First-principles data

compound & space group & case & theory & remark & result \\
\hline
Mn-doped SiGe (F-43m, 6.25% of Ge sites substituted, 1.5×10²¹ cm⁻³) & - & ordered alloy, periodic array of neutral dopants, at the undoped r2SCAN lattice, no spin-orbit coupling & TASK on r2SCAN geometries & not checked against measurements; its carriers are neither clearly free nor bound; the valence band edge is ill-defined & mean energy of the minority-spin Mn d level in the conduction band (above the valence band edge) 2.04 eV; bottom of the minority-spin Mn d level in the conduction band (above the valence band edge) 0.93 eV; top of the minority-spin Mn d level in the conduction band (above the valence band edge) 3.76 eV; filling of the minority-spin Mn d level in the conduction band 0.0 %; share on Mn of the minority-spin Mn d level in the conduction band 51 % \\
c-boron nitride & - & Si$_{\mathrm{B}}$–O$_{\mathrm{N}}$ complex, charge +1, spin 1/2, about Cs symmetry, nucleus: O with 2 B at 1.51 Å and 1 Si at 1.66 Å, part of the defect, 2.09 Å from the atom with the most spin & HSE06 & this charge is never the stable one & net p spin on the atom (in its PAW sphere) 0.072 electrons \\
amorphous Si$_3$N$_4$ surface terminated with 4.3 NH$_2$ and 4.3 NH per nm² & - & etch step (*N)3SiF + HF(g) + HF(g) → (*N)2SiF2 + *NH + HF(g) (HF breaking the Si-N back bond, with a second HF as the proton's relay), at the Si that starts bonded to F at 1.61, N at 1.74, N at 1.74 and N at 1.75 Å, whose 1.74 Å bond breaks, 1.16 nm² cell & HSE06-D3(BJ)//r2SCAN+rVV10 & not checked against measurements; a proton is already shared or passed in the adsorbed state; one patch of a glass that a learned potential made; one site of one small amorphous model; the surface is metastable, as it has a lower form & co-adsorption energy of both molecules before reaction (negative if bound) -1.68 eV \\
IrAl & Pm-3m & random substitution of iridium by chlorine, 11.8 per 100 lattice sites, or 24% of the Ir sites & PBEsol & the lattice partly rebuilt itself on relaxing; a cell changed shape, which a film might not allow; not fully relaxed & root-mean-square displacement of the atoms from their lattice sites 0.67 Å; largest principal strain against the perfect crystal at equal volume (in any cell, uncertain by up to 2 points) 6.8 % \\
gas-phase dissociation NMe2⁺ (rearranged) → NMe⁺ (rearranged) + CH3 & - & parent molecule: dimethylaminyl radical & ωB97M-V//ωB97X-D3(BJ) & not checked against measurements & dissociation energy at 0 K 4.89 eV \\
transition state in the aqueous cleavage of the Ge-Si bond of Ge(SiH3)3-SiH3 (a cluster model of SiGe) by HF with H3O⁺ & - & 3 further explicit waters, etchant at 1 mol/L, its parts already together, direct path with no adduct; at this point: Ge-F forms, Ge-Si breaks and 3 H transfers & ωB97M-V/SMD//B3LYP-D4 & - & Ge-Si Wiberg bond order (bond to the leaving group) 0.51; intrinsic atomic orbital charge on the central Ge -0.12 e; intrinsic atomic orbital charge on the leaving Si 0.53 e; Ge-F Wiberg bond order (forming bond) 0.04 \\
bare bixbyite In2O3(111) & - & ligand transfer O* + PCl3 → O-PCl2* + Cl*, which hands Cl to a top In atom (originally bonded to 5 O), 1.78 nm² cell & transition-state theory on rev-vdW-DF2//r2SCAN+rVV10 & not checked against measurements; a barrierless path may exist; the barrier may be largely the molecule's release from another site; the ligand ends on another atom & log10 of the rate of crossing the barrier in s⁻¹ (from the gas at 1 Torr, per free site, 150 °C) -0.1; log10 of the rate of crossing the barrier in s⁻¹ (from the gas at 1 Torr, per free site, 250 °C) 0.2; log10 of the rate of crossing the barrier in s⁻¹ (from the gas at 1 Torr, per free site, 350 °C) 0.5; log10 of the rate constant of crossing the barrier in s⁻¹ (from the adsorbed state, 150 °C) 4.6; log10 of the rate constant of crossing the barrier in s⁻¹ (from the adsorbed state, 250 °C) 6.2; log10 of the rate constant of crossing the barrier in s⁻¹ (from the adsorbed state, 350 °C) 7.2 \\
amorphous In-Ga-O with In:Ga = 1:5 & - & O atom (bonded to 3 Ga at 1.86 to 1.93 Å), defect-free, quenched sample 3 & LAK on r2SCAN geometries & such values missed their lab check; a learned potential made the glass & quadrupole coupling C_Q of ¹⁷O 5.79 MHz \\
amorphous In-Ga-O with In:Ga = 2:1 & - & 12 O atoms (those within 4 Å of the defect) at interstitial H (charge -1; as H on metal; nearest metals Ga at 1.6 Å, In at 2.1 Å, In at 2.6 Å, In at 3.2 Å and In at 3.5 Å) & r²SCAN & not checked against measurements; a learned potential made the glass; usually not the lowest form at this charge; without the cell's charged background, about 0.2 eV higher per unit of positive charge & mean initial-state O 1s binding-energy shift (relative to the same atoms without the defect) -0.20 eV \\
silicon carbodiimide nitride & Aea2 & Ti$_{\mathrm{C}}$ center & DD-RSH-CAM & less sure for a partly filled d or f shell; the carriers may be the host's own; a charge may not be stable; this method missed its lab check & transition level above valence band (+2/+1) 0.81 eV; transition level below conduction band (+2/+1) 6.65 eV; transition level above valence band (0/-2) 5.19 eV; transition level below conduction band (0/-2) 2.26 eV; transition level above valence band (-2/-3) 5.81 eV; transition level below conduction band (-2/-3) 1.65 eV \\
an O vacancy near the interface of amorphous ZrO2 on amorphous SiO2 & - & 2.0 Å into the amorphous ZrO2 from interface 2, at a site bonded to 3 Zr & r²SCAN & one site in one model; shallow levels aren't counted; a lower structure may be missing & stable charge with the Fermi level at the VBM of amorphous ZrO2 2 e; stable charge with the Fermi level at the CBM of amorphous ZrO2 0.00 e \\
amorphous form of InGaZnO$_4$ & - & O atom (bonded to 1 In, 1 Ga and 2 Zn; to 1 In, 1 Ga and 1 Zn without the defect; 3.24 Å from the defect) at an O vacancy with one H 2.1 Å away (charge -1; as H on metal; the missing O was bonded to 1 Ga and 2 Zn; the metals nearest to the vacant site are Zn at 1.4 Å, Ga at 1.6 Å, Zn at 2.8 Å, Zn at 3.4 Å and Zn at 3.6 Å) & r²SCAN & not checked against measurements; a learned potential made the glass; metals trap two of the electrons, and in HSE06 such forms are almost never as stable as charge +1; without the cell's charged background, about 0.2 eV higher per unit of positive charge; with the core hole its sign may differ & initial-state O 1s binding-energy shift (relative to its element's mean in the defect-free film) 0.41 eV; initial-state O 1s binding-energy shift (relative to the same atom without the defect) 0.14 eV \\
the aqueous equilibrium [Sn(C6H4O2)(OH)2(H2O)2] ⇌ [Sn(C6H4O2)(OH)3(H2O)]⁻ + H⁺ & - & ligand, in any protonation state: catecholate & LC-ωPBE-D3(BJ)/SMD//B3LYP-D4 with no outer waters and a literature proton hydration energy & the same calculation in ωB97M-V/SMD missed its lab check; the method's mean absolute error on like measurements is 4.1 log units & pKa at 25 °C 3.5 \\
the reaction SiH3Cl* → SiH3* + Cl* on Si-terminated tetragonal MoSi2(112) precovered with 6.5 Br per nm² & - & 1.24 nm² cell & harmonic transition-state theory on r2SCAN+rVV10//rev-vdW-DF2 & the same calculation in rev-vdW-DF2 missed its lab check on clean surfaces' barriers; the layer has a lower arrangement that the search missed; the barrier may be too high, as the path starts above the reactants' lowest state; the surface itself rearranges; the layer rearranges into a higher form than its reference, and a lower one may exist & log10 of the reaction probability per collision from the gas (300 °C, if the layer doesn't block it) -20.0 \\
wurtzite GaN alloyed with Be and Hf at 8.33% and 8.33% of the cation sites, respectively & - & stress-free, one quasi-random Ga40Be4Hf4N48 cell, single domain & r2SCAN+rVV10 & not checked against measurements & piezoelectric constant e33 0.98 C/m²; piezoelectric constant e31 -0.44 C/m²; piezoelectric constant e15 -0.27 C/m²; piezoelectric constant e31,f of a clamped film -0.74 C/m² \\
amorphous SiO$_2$ at a free-OH density of 1.4 nm⁻² & - & reaction Si(SCH3)* + CH3SH(g) → Si(SCH3)2* + H* (on O) at a top Si atom (originally bonded to 4 O), 1.45 nm² cell & ωB97M-V//r2SCAN+rVV10 & not checked against measurements; a state may be metastable; another Si also takes a fifth neighbour, which the equation doesn't show; one patch of a glass that a learned potential made; the site is in a strained three-membered ring; the surface is metastable, as it has a lower form & reaction energy of the ligand's uptake -0.20 eV \\
interstitial H near the interface of SiO2 on relaxed Si0.25Ge0.75(001) & - & 8.7 Å into the Si0.25Ge0.75 from interface 1, bonded to 1 Ge + 1 Si at charge +1, bonded to 1 Si at charge -1 & HISS & one site in one model; its depth differs with its charge; the same calculation in HSE06 missed its lab check & transition level above valence band of Si0.25Ge0.75 (+1/-1) 0.64 eV \\
aqueous cleavage of the Si-N bond of Si(SiH3)2(NH2)-NHSiH3 (a cluster model of silicon-rich nitride) by HF with H3O⁺ & - & 3 further explicit waters, etchant at 1 mol/L, its parts already together, associative path & ωB97M-V/SMD//B3LYP-D4 & this method missed its lab check; no saddle was found, so a constrained structure stands in for it & Gibbs energy of the third transition state relative to the separated reactants (Si-N breaks, 25 °C) -38.0 kJ/mol \\
cubic boron monoarsenide & F-43m & Sc$_{\mathrm{B}}$ center, in its lowest form at each charge & DD-r2SCAN & not checked against measurements & transition level above valence band (+1/0) 0.13 eV; pressure coefficient of the transition level's height above the valence band (+1/0) -11 meV/GPa; pressure coefficient of the transition level's depth below the conduction band (+1/0) 4 meV/GPa \\
monoclinic zirconium oxide & P2$_1$/c & As$_{\mathrm{Zr}}$ center, net spin 1 μB at charge 0 and 0 μB at charge -1 & HISS & one charge is never the lowest (negative U); the host also self-traps holes; such barriers missed their lab check, and real ones can be far lower & classical capture barrier from the configuration-coordinate curves (hole capture at charge -1) 0.57 eV; Marcus capture barrier (hole capture at charge -1) 0.17 eV \\
Ni$_2$Al$_3$ & P-3m1 & nitrogen trapped by the nickel vacancy, N next to 4 Al & r²SCAN & rough, from a coarse k-mesh & relaxation volume -0.9 Å³ \\
zinc-blende SiGe & F-43m & Fe on Si's site, an ordered alloy, charge 0, spin 2, about C3v symmetry, nucleus: Fe with 4 Ge at 2.42 to 2.47 Å, part of the defect and with the most spin & HSE06 & transition-metal guests' couplings missed their lab check; the orbital term is left out, and may be large & isotropic ⁵⁷Fe hyperfine coupling a -6.67 MHz; axial ⁵⁷Fe hyperfine coupling b (A∥ = a + 2b) -0.94 MHz \\
Re-doped InGaZnO$_4$ (R3m, 11.1% of Zn sites substituted, 1.4×10²¹ cm⁻³) & - & crystal with Ga and Zn in separate layers, periodic array of neutral dopants, at the undoped r2SCAN lattice, site symmetry 1, no spin-orbit coupling & r²SCAN & not checked against measurements; another form is close in energy, and other methods may prefer it & mean energy of the majority-spin Re d level in the conduction band (above the valence band edge) 2.15 eV; bottom of the majority-spin Re d level in the conduction band (above the valence band edge) 1.94 eV; top of the majority-spin Re d level in the conduction band (above the valence band edge) 2.34 eV; filling of the majority-spin Re d level in the conduction band 100 %; share on Re of the majority-spin Re d level in the conduction band 60 % \\
zincblende aluminium arsenide & F-43m & Sn$_{\mathrm{Al}}$ center, charge +1, atom: Al with 4 As at 2.45 to 2.47 Å, 4.1 Å from the defect & r2SCAN ΔSCF & such values missed their lab check, which had only other elements; one k-point can split like atoms by about 0.3 eV & core-level Al 2p binding-energy shift (relative to the perfect crystal) 0.32 eV; initial-state part of the Al 2p shift (relative to the perfect crystal) 0.33 eV; final-state (screening) part of the Al 2p shift (relative to the perfect crystal) -0.01 eV \\